Calculated properties

According to DFT (r2SCAN), the (0001) surface of trigonal Ba3CaSn2O6 (space group P-3m1, #164) (remark: may be polar) has a surface energy of 1.0 J/m².
According to r2SCAN+rVV10, rhombohedral Sc5Se4S (space group R-3m, #166) has a magnetic moment of 0.0 μB/atom.
According to DFT (r2SCAN), S at an interstitial site (S(i)) in Ti2SiC MAX phase (remark: with the framework broken) has a binding energy of an extra sulfur atom to the host lattice of -0.92 eV.
According to DFT (r2SCAN), the (100) surface of tetragonal Nb5Pd4P4 (space group I4/m, #87) has a vacuum work function of 4.3 eV.
At the DFT (r2SCAN) level, cubic PuPd7 (space group Fm-3m, #225) shows a magnetic moment of 0.0 μB/atom.
According to DFT (r2SCAN), rhombohedral DyZrN2 (space group R-3m, #166) has an elastic shear modulus of 159 GPa and a Young's modulus of elasticity of 384 GPa.
According to DFT (r2SCAN), monoclinic La2Ti3O9 (space group C2/m, #12) has a ΔHf of -3.5 eV/atom.
According to DFT (r2SCAN), VCu2 (space group P4/nmm) has a theoretical density of 8.18 g/cm^3, a formation energy with respect to competing phases of 10 meV/atom, a cohesive energy of the solid of 4.14 eV/atom and a DOS(EF) of 0.42 per eV per atom.
At the DFT (r2SCAN) level, orthorhombic Ba4Sn4O11 (space group Amm2, #38) shows a magnetic moment of 0.0 μB/atom.
According to DFT (r2SCAN), full-Heusler Rh2MnGe has a volume of 14 Å^3/atom.
According to DFT (r2SCAN), a neutral Sr vacancy (VSr) in orthorhombic Sr2Pt2Cu (space group Immm, #71) has a change in total cell magnetization due to one vacancy of 0.00 Bohr magnetons.
At the DFT (PBEsol) level, the (10-14) surface of rhombohedral BaCu4As2 (space group R-3m, #166) shows a surface energy of 0.8 J/m².
According to DFT (r2SCAN), the (11-1) surface of TaVC (space group P21/m) has a vacuum work function of 4.5 eV.
At the the study of a defect (r2SCAN, against HSE06's band edges) level, interstitial Mg in Ga3AlP4 (space group I-42m) shows a mid-gap defect formation energy in the most favourable chemical-potential limit of 2.29 eV and a midgap interstitial formation energy E_form relative to the elemental phase of 1.61 eV.
According to hybrid DFT (HSE06), cubic Ca3Ga2Si3O12 (space group Ia-3d, #230) has a theoretical smallest direct band-gap energy Eg,dir of 6.42 eV, a theoretical density of 4.13 g/cm^3 and a formation energy with respect to competing phases of 3 meV/atom.
According to DFT (r2SCAN), CsVWO6 (space group Imma) has a ΔHf of -2.4 eV/atom.
At the DFT (r2SCAN) level, the (011) surface of Y2Si (space group Cmcm) shows a surface energy of 1.1 J/m².
According to r2SCAN+rVV10, cubic CaPtSb (space group F-43m, #216) has an elastic shear modulus of 28 GPa and a Young's modulus of elasticity of 76 GPa.
At the DFT (r2SCAN) level, the (20-21) surface of hexagonal LaMgPd (space group P-62m, #189) shows a surface energy of 1.0 J/m².
At the derived from HSE06, and from the study of self-trapping (r2SCAN, with the carrier's self-interaction removed), with any spin-orbit correction level, monoclinic Na2MgSiO4 (space group Pc, #7) shows a theoretical band gap (including any spin-orbit correction) minus the self-trapped hole level depth of 3.44 eV.
At the DFT (r2SCAN) level, the (211) surface of ScNi2 (space group Fd-3m) (no spin) shows a vacuum work function of 3.9 eV.
According to DFT (r2SCAN), tetragonal Zr4CN (space group I41md, #109) has a compression modulus of 171 GPa.
According to DFT (r2SCAN), the (010) surface of monoclinic ZnMnSi2O6 (space group P21/c, #14) has a surface energy of 0.9 J/m².
At the DFT (PBEsol) level, tetragonal Ti4NiAg (space group P4/mmm, #123) shows a compression modulus of 138 GPa.
According to r2SCAN+rVV10, rhombohedral Zr3O (space group R-3c, #167) has a magnetic moment of 0.0 μB/atom.
According to the study of doping limits (r2SCAN, against HSE06's band edges), tetragonal Ra2CuScO4 (space group P4/mmm, #123) has an n-type doping limit below the conduction band minimum of 0.656 eV.
At the hybrid DFT (HSE06) level, monoclinic Ti7SiO16 (space group Pc, #7) shows a theoretical band gap of 4.0 eV.
At the DD-r2SCANH level, monazite-type neodymium(III) arsenate (remark: 4f levels left out) shows an Eg^dir − Eg (DD-r2SCANH) of 0.06 eV.
According to DFT (r2SCAN), Co at an interstitial site (Co(i)) in hexagonal Ti4AlC3 (space group P63/mmc, #194) has a binding energy of an extra cobalt atom to the host lattice of -0.97 eV, a partial atomic volume of a single added Co atom of 6.4 Å³ and a M_tot(host cell + one Co atom) − M_tot(host cell) of 1.33 Bohr magnetons.
At the DFT (r2SCAN) level, CaNiAl9 (space group P63/mmc) shows a theoretical density of 2.94 g/cm^3, a formation energy with respect to competing phases of 2 meV/atom, a cohesive energy of the solid of 3.81 eV/atom and a DOS(EF) of 0.29 per eV per atom.
At the r2SCAN+rVV10 level, hexagonal Hg11Tl (space group P6/mmm, #191) shows a volume of 25 Å^3/atom.
At the DFT (r2SCAN) level, hexagonal SrAg5 (space group P6/mmm, #191) shows a compression modulus of 70 GPa.